Calculated properties

crystal & space group & case & functional & remark & average electron effective mass [m_e] \\
\hline
cubic barium zirconate & - & uniaxial strain ε = -1.2% along [111] & DFT-LDA & - & 0.47 \\
orthorhombic WMo3S6Se2 & Pmm2 & - & r2SCAN+rVV10 & - & 0.57 \\
monoclinic ordered Mg0.5Zn0.5O & Pm & (010)-plane biaxial strain: +2%, cell clamped out of plane & vdW-DF-cx & - & 0.25 \\
orthorhombic MgHg2Zn2S5 & Imm2 & - & DFT-LDA & - & 0.12 \\
monoclinic YGaAlN3 & Cm & - & DFT-LDA & - & 0.65 \\
BiNbC2 & P63mc & at 0.5 GPa & r2SCAN+D3(BJ)-ATM & - & 0.41 \\
In3AlAs4 & Cm & -1.5% biaxial strain in the (001) plane, other dimensions held & GGA-PBEsol & doubtful: the gap is so narrow that the bands may be inverted & 0.02 \\
trigonal Pb2CaI6 & P3m1 & -0.75% (0001) biaxial strain & r2SCAN+D3(BJ) & - & 0.37 \\